Computed values

ωB97X-D3(BJ) gives gaseous GeBr2⁻ (doublet, anion of: dibromogermylene) a mode 1 harmonic frequency (3 modes sorted low to high) of 82 cm^-1, a mode 2 harmonic frequency (3 modes sorted low to high) of 219 cm^-1 and a mode 3 harmonic frequency (3 modes sorted low to high) of 241 cm^-1.
PBEsol gives the band of the antisymmetric Si-H stretch of SiH3 bonded to Si (one mode per cell) at the reacting site after the step Si2H6(g) → Si2H5* + H* (at the two atoms of one dimer (bare Si and bare C)) on bare silicon (001) surface with a 2×1 reconstruction (cell covering 2.4 square nanometres) (remark: the product may have lower forms) a vibrational frequency in the harmonic approximation of 2139 cm^-1.
PBEsol at r2SCAN's lattice predicts that the N<sub>O</sub>–Sr<sub>Hf</sub> pair in ferroelectric orthorhombic HfO<sub>2</sub> (charge 0, at a 3-fold site of O, C1 symmetry, local vibrational mode: the only one, mainly a stretch of O-N) (remark: its lab check passed, but had no case like this) has a vibrational frequency in the harmonic approximation of 1006 cm^-1.
rev-vdW-DF2 gives the band of the rock of CH3 bonded to N (mixed with the bend of OH bonded to Si; umbrella of CH3 bonded to Si; the higher in wavenumber of 2 such; 2 modes per cell) at the reacting site after the step O-H* + SiMe3(NMe2) → O-SiMe2(NMe2)* + CH4 on a-SiO<sub>2</sub> terminated by OH at an areal density of 4.1 nm⁻² (cell covering 1.5 square nanometres) (remark: such values missed their lab check in r2SCAN+rVV10; one small patch, and a learned potential made the glass; the product may have lower forms) a harmonic vibrational frequency (intensity-weighted average) of 1242 cm^-1.
rev-vdW-DF2 gives the band of the symmetric Hf-Cl stretch of Cl bonded to Hf (one mode per cell) at the reacting site after the step Ge-H* + HfCl4 → Ge-HfCl3* + HCl on Ge(100)-(2×1):H with one H bonded to each Ge of every dimer (cell covering 1.3 square nanometres) (remark: the product may have lower forms) a vibrational frequency in the harmonic approximation of 369 cm^-1.
ωB97X-D3(BJ) predicts that gaseous TaFCl (name: chlorofluorotantalum) (remark: a ground state's spin is unsure) has a mode 1 harmonic frequency (3 modes sorted low to high) of 28 cm^-1, a mode 2 harmonic frequency (3 modes sorted low to high) of 388 cm^-1 and a mode 3 harmonic frequency (3 modes sorted low to high) of 655 cm^-1.
r2SCAN+rVV10 predicts that the band of the scissor of NH2 bonded to Hf and Si (the lower in wavenumber of 2 such; 2 modes per cell) at the reacting site after the step N-H* + Hf(OMe)4 → N-Hf(OMe)3* + MeOH on β-Si<sub>3</sub>N<sub>4</sub>(0001) functionalized with NH<sub>2</sub> at 6.0/nm² and NH at 6.0/nm² (cell covering 1.5 square nanometres) (remark: such values missed their lab check in r2SCAN+rVV10; the product may have lower forms) has a harmonic vibrational frequency (intensity-weighted average) of 1550 cm^-1 and a harmonic frequency ω of the deuterated analog (D for H) of 1157 cm^-1.
HSE06 at r2SCAN's lattice gives the V<sub>Ga</sub>–H<sub>i</sub> pair in InGaZnO<sub>4</sub> (P2/m) (Ga and Zn ordered in rows, charge -2, Cs symmetry, local vibrational mode: the highest of 3, mainly a stretch of O-H) a vibrational frequency in the harmonic approximation of 3527 cm^-1.
r²SCAN gives the Ge<sub>Ga</sub>–H<sub>i</sub> pair in GaN (charge 0, Cs symmetry, local vibrational mode: the 3rd highest of 3) a vibrational frequency in the harmonic approximation of 1272 cm^-1 and an ω<sub>harm</sub> (defect H → D) of 936 cm^-1.
HSE06 at r2SCAN's lattice predicts that the Al<sub>Si</sub>–C<sub>Si</sub> pair in 4H-SiC (4H polytype, charge -1, C1 symmetry, local vibrational mode: the highest of 3, mostly of atoms other than the defect's C, in a phonon gap) (remark: its lab check passed, but had no case like this) has a vibrational frequency in the harmonic approximation of 726 cm^-1.
r2SCAN+rVV10 predicts that the band of the rock of NH2 bonded to Al (mixed with the wag of NH2 bonded to Al; the higher in wavenumber of 2 such; one mode per cell) at the reacting site after the step N-H* + HfCl4 → N-HfCl3* + HCl on AlN(10-10), with one NH2 on each top Al and one H on each top N (0.9 nm² cell) (remark: noisy force constants; the product may have lower forms) has a vibrational frequency in the harmonic approximation of 775 cm^-1 and a harmonic frequency ω of the deuterated analog (D for H) of 582 cm^-1.
r²SCAN gives the C<sub>O</sub>–H<sub>i</sub> pair in ordered Hf<sub>0.5</sub>Zr<sub>0.5</sub>O<sub>2</sub> (Pc) (polar orthorhombic phase, Hf and Zr in alternate (001) planes, charge +1, at a 3-fold site of O, C1 symmetry, local vibrational mode: the highest of 4, mainly a stretch of C-H) (remark: the structure may be metastable in r2SCAN) a vibrational frequency in the harmonic approximation of 3052 cm^-1, an ω<sub>harm</sub> (defect H → D) of 2235 cm^-1 and an ω<sub>harm</sub> (¹²C → ¹³C at the defect's C) of 3044 cm^-1.
r2SCAN+rVV10 gives the band of the bend of SiH bonded to three Ge (2 modes per cell) at the reacting site before the step Si-H* + HfCl4 → Si-HfCl3* + HCl on (2×1)-reconstructed Si<sub>0.5</sub>Ge<sub>0.5</sub>(100) surface with each dimer atom capped by a single H (cell covering 1.2 square nanometres) (remark: one random arrangement of the alloy) a harmonic vibrational frequency (intensity-weighted average) of 607 cm^-1 and a harmonic frequency ω of the deuterated analog (D for H) of 451 cm^-1.
PBEsol predicts that the band of the rock of CH3 bonded to N (the 3rd highest in wavenumber of 3 such; 2 modes per cell) at the reacting site before the step NMe2* + H* → HNMe2 (earlier: HNMe2 dissociates at a bond to H) on uncovered (0001) face of ruthenium (cell covering 1.0 square nanometres) (remark: such values missed their lab check in r2SCAN+rVV10) has a harmonic vibrational frequency (intensity-weighted average) of 1013 cm^-1.